Simulation summary

Compound & Case & Theory & Remark & Result \\
\hline
monoclinic HfO$_{2}$ & carbon at an interstitial site, net spin moment: 0 μB for charge +4, 1 μB for charge +3, metastable defect configuration for charge +4 & DD-r2SCAN & one charge is never the lowest (negative U); such values missed their lab check & relaxation energy in charge state +4, from the equilibrium geometry of charge state +3 2.31 eV; S (q = +4, from the q = +3 geometry) 54; effective phonon frequency ħΩ for charge state +4 in the +4/+3 configuration coordinate diagram 40 meV; relaxation energy in charge state +3, from the equilibrium geometry of charge state +4 2.15 eV; S (q = +3, from the q = +4 geometry) 43; effective phonon frequency ħΩ for charge state +3 in the +4/+3 configuration coordinate diagram 48 meV \\
low-density a-InGaZnO$_{4}$ (ρ = 5.53 g/cm³) & O atom (bonded to 2 In, 1 Ga and 1 Zn; 2.73 Å from the defect) at interstitial H (charge +1; as a hydroxyl; nearest metals Zn at 2.4 Å, Zn at 2.4 Å, Zn at 2.4 Å, Ga at 2.4 Å and In at 2.7 Å) & LAK on r2SCAN geometries & such values missed their lab check; a learned potential made the glass & ¹⁷O NMR quadrupolar coupling parameter C_Q 2.44 MHz \\
gas-phase dissociation SiHEt⁻ → SiH + C2H5⁻ & - & ωB97M-V//ωB97X-D3(BJ) & not checked against measurements & reaction energy for dissociation at 0 K 3.92 eV \\
Co at the Σ17 (410) symmetric tilt grain boundary ([001] tilt axis) in fcc Cu & solute coverage of one atom per 0.79 nm² & r²SCAN & only its sign was checked against measurements & Rice-Wang embrittlement energy per solute atom, signed negative for embrittlers and positive for cohesion enhancers, solute at its lowest-energy site on either fracture surface 0.13 eV; ΔW$_{sep}$ (solute at its lowest-energy fracture-surface site) 0.03 J/m^2 \\